Calculated properties

With LDA, we obtain for ZrO2:Y (Pca2₁, 6.25% cation-site substitution, 1.56% of O sites vacant for charge balance) ((111) film, 0% biaxial strain, Zr30Y2O63 SQS cell, single domain, axis 1 = long axis, axis 3 ∥ P (fluorite reference)) (remark: not checked against measurements) an elastic modulus C11 of 380 GPa, an elastic modulus C22 of 383 GPa, an elastic modulus C33 of 373 GPa, an elastic modulus C23 of 133 GPa, an elastic modulus C13 of 130 GPa and an elastic modulus C12 of 163 GPa.
Calculations on wurtzite ZnO with Ca on 16.7% of the cation sites (stress-free, one quasi-random Zn40Ca8O48 cell, single domain) with r²SCAN (remark: not checked against measurements) yield an elastic modulus C11 of 185 GPa, an elastic modulus C12 of 118 GPa, an elastic modulus C13 of 106 GPa, an elastic modulus C33 of 158 GPa and an elastic modulus C44 of 36 GPa.
Calculations on Si-substituted Pca2₁ ZrO2, 6.25% of cation sites ((111) film, -1% biaxial strain, Zr30Si2O64 SQS cell, single domain, axis 1 = long axis, axis 3 ∥ P (fluorite reference)) with r²SCAN (remark: not checked against measurements; the polar phase is strongly distorted) yield an elastic modulus C11 of 300 GPa, an elastic modulus C22 of 372 GPa, an elastic modulus C33 of 380 GPa, an elastic modulus C23 of 132 GPa, an elastic modulus C13 of 97 GPa and an elastic modulus C12 of 118 GPa.
Calculations on polar orthorhombic (Pca21) ZrO2 with Sc on 6.25% of the cation sites and compensating vacancies on 1.56% of the O sites ((001) film at +2% biaxial strain, one quasi-random Zr30Sc2O63 cell, single domain, axis 1 the long one and 3 along the polarization as counted from fluorite) with r2SCAN+rVV10 (remark: not checked against measurements) yield an elastic modulus C11 of 253 GPa, an elastic modulus C22 of 352 GPa, an elastic modulus C33 of 344 GPa, an elastic modulus C23 of 107 GPa, an elastic modulus C13 of 74 GPa and an elastic modulus C12 of 76 GPa.
With r2SCAN+rVV10, we obtain for wurtzite AlN with 16.7% Ca and 16.7% Sn on the cation sublattice (cell and ions relaxed to zero stress, one Al32Ca8Sn8N48 SQS cell, single ferroelectric domain) (remark: not checked against measurements) an elastic modulus C11 of 283 GPa, an elastic modulus C12 of 121 GPa, an elastic modulus C13 of 103 GPa, an elastic modulus C33 of 266 GPa and an elastic modulus C44 of 80 GPa.
With PBEsol, we obtain for wurtzite AlN with La on 8.33% of the cation sites, with the dopants confined to every second basal plane (stress-free, Al44La4N48 cell, single domain) (remark: not checked against measurements) an elastic modulus C11 of 316 GPa, an elastic modulus C12 of 130 GPa, an elastic modulus C13 of 103 GPa, an elastic modulus C33 of 333 GPa and an elastic modulus C44 of 86 GPa.
Calculations on polar orthorhombic (space group No. 29) Hf0.5Zr0.5O2 co-substituted with Al (12.5% of cation sites) and Si (6.25% of cation sites) plus compensating O-site vacancies (3.12% of O sites) (0 GPa, Hf13Zr13Al4Si2O62 quasirandom supercell, single configuration, single domain, 1-axis on the long axis, 3-axis on the polarization vector as defined from cubic fluorite) with r2SCAN+rVV10 (remark: not checked against measurements; the polar phase is strongly distorted) yield an elastic modulus C11 of 212 GPa, an elastic modulus C22 of 334 GPa, an elastic modulus C33 of 339 GPa, an elastic modulus C23 of 117 GPa, an elastic modulus C13 of 63 GPa and an elastic modulus C12 of 91 GPa.
With r2SCAN+rVV10, we obtain for La-substituted wurtzite Al0.67Sc0.33N (8.33% cation-site substitution) ((0001)-oriented film at -2% biaxial strain, single Al28Sc16La4N48 special quasirandom structure, monodomain) (remark: not checked against measurements) an elastic modulus C11 of 265 GPa, an elastic modulus C12 of 148 GPa, an elastic modulus C13 of 121 GPa, an elastic modulus C33 of 244 GPa and an elastic modulus C44 of 68 GPa.
Calculations on wurtzite AlN ((0001) film at 0% biaxial strain, single domain) with r2SCAN+rVV10 (remark: not checked against measurements) yield an elastic modulus C11 of 409 GPa, an elastic modulus C12 of 140 GPa, an elastic modulus C13 of 107 GPa, an elastic modulus C33 of 384 GPa and an elastic modulus C44 of 123 GPa.
Calculations on HfO2:Ga (Pca2₁, 18.8% cation-site substitution, 4.69% of O sites vacant for charge balance) (0 GPa, Hf26Ga6O61 quasirandom supercell, single configuration, single domain, 1-axis on the long axis, 3-axis on the polarization vector as defined from cubic fluorite) with HSE06 (remark: not checked against measurements) yield an elastic modulus C11 of 258 GPa, an elastic modulus C22 of 348 GPa, an elastic modulus C33 of 326 GPa, an elastic modulus C23 of 109 GPa, an elastic modulus C13 of 64 GPa and an elastic modulus C12 of 109 GPa.
With r2SCAN+rVV10, we obtain for the polar Pca2₁ phase of ZrO2 with 12.5 cat.% Y and 6.25 cat.% W (0 GPa, Zr26Y4W2O64 quasirandom supercell, single configuration, single domain, 1-axis on the long axis, 3-axis on the polarization vector as defined from cubic fluorite) (remark: not checked against measurements) an elastic modulus C11 of 316 GPa, an elastic modulus C22 of 347 GPa, an elastic modulus C33 of 347 GPa, an elastic modulus C23 of 115 GPa, an elastic modulus C13 of 94 GPa and an elastic modulus C12 of 119 GPa.
With HSE06, we obtain for the polar Pca2₁ phase of HfO2 with 3.12 cat.% Al and 3.12 cat.% Ta (0 GPa, Hf30AlTaO64 quasirandom supercell, single configuration, single domain, 1-axis on the long axis, 3-axis on the polarization vector as defined from cubic fluorite) (remark: not checked against measurements) an elastic modulus C11 of 344 GPa, an elastic modulus C22 of 415 GPa, an elastic modulus C33 of 412 GPa, an elastic modulus C23 of 131 GPa, an elastic modulus C13 of 95 GPa and an elastic modulus C12 of 129 GPa.